DFT results

* MgCuZnO3 in P3m1, on the lattice of MgCdZnO3: GGA-PBEsol C13 35.07 GPa, C33 124.9 GPa, C44 33.59 GPa, highest spin magnetic moment among all atomic sites 0.450 Bohr magnetons
* NaLiNb₂O₄ in P3̄m1: GGA-PBE C13 44.46 GPa, C33 248.0 GPa, C44 61.04 GPa, Hill-averaged Poisson ratio 0.233, longitudinal wave velocity of the polycrystalline aggregate 7.131 km s⁻¹, speed of sound (shear waves, polycrystal) 4.207 km s⁻¹
* chalcopyrite MgSnAs₂ in I4̄2d: GGA-PBEsol C13 42.63 GPa, C33 68.13 GPa, C44 30.52 GPa, Hill-averaged Poisson ratio 0.316, longitudinal wave velocity of the polycrystalline aggregate 4.257 km s⁻¹, speed of sound (shear waves, polycrystal) 2.208 km s⁻¹
* Zn₆SSe₅ in R3: GGA-PBEsol C13 38.90 GPa, C33 127.8 GPa, C44 24.25 GPa, Hill-averaged Poisson ratio 0.310, longitudinal wave velocity of the polycrystalline aggregate 4.504 km s⁻¹, speed of sound (shear waves, polycrystal) 2.363 km s⁻¹
* InGaAl₂O₆ in R3: GGA-PBE C13 100.4 GPa, C33 316.3 GPa, C44 74.09 GPa, Hill-averaged Poisson ratio 0.294, longitudinal wave velocity of the polycrystalline aggregate 7.542 km s⁻¹, speed of sound (shear waves, polycrystal) 4.074 km s⁻¹
* MgZnSe₂ in P3m1: PBEsol+D3(BJ) C13 38.93 GPa, C33 93.94 GPa, C44 14.92 GPa
* Ba₃GeSe₄ in P4/mmm: GGA-PBEsol C13 13.16 GPa, C33 99.20 GPa, C44 13.54 GPa, Hill-averaged Poisson ratio 0.271, longitudinal wave velocity of the polycrystalline aggregate 3.783 km s⁻¹, speed of sound (shear waves, polycrystal) 2.121 km s⁻¹
* NaGe₂ in P3̄m1: GGA-PBE C13 14.34 GPa, C33 32.24 GPa, C44 7.98 GPa, Hill-averaged Poisson ratio 0.287, longitudinal wave velocity of the polycrystalline aggregate 3.654 km s⁻¹, speed of sound (shear waves, polycrystal) 1.997 km s⁻¹
* Rb3BrI2 in P-3m1: GGA-PBE C13 7.87 GPa, C33 14.69 GPa, C44 7.75 GPa, Hill-averaged Poisson ratio 0.278, longitudinal wave velocity of the polycrystalline aggregate 2.273 km s⁻¹, speed of sound (shear waves, polycrystal) 1.260 km s⁻¹
* Ni2SSe in R-3m: vdW-DF C13 85.83 GPa, C33 151.7 GPa, C44 60.10 GPa, Hill-averaged Poisson ratio 0.336, longitudinal wave velocity of the polycrystalline aggregate 5.092 km s⁻¹, speed of sound (shear waves, polycrystal) 2.533 km s⁻¹
* RuRhAl₂ in P4/mmm: GGA-PBEsol C13 142.5 GPa, C33 364.9 GPa, C44 128.6 GPa, Hill-averaged Poisson ratio 0.263, longitudinal wave velocity of the polycrystalline aggregate 6.839 km s⁻¹, speed of sound (shear waves, polycrystal) 3.880 km s⁻¹
* WNbC₂ in P4/mmm, with the lattice vectors of TaNbC₂: r2SCAN meta-GGA C13 144.5 GPa, C33 597.2 GPa, C44 157.2 GPa, Hill-averaged Poisson ratio 0.251, longitudinal wave velocity of the polycrystalline aggregate 6.937 km s⁻¹, speed of sound (shear waves, polycrystal) 4.001 km s⁻¹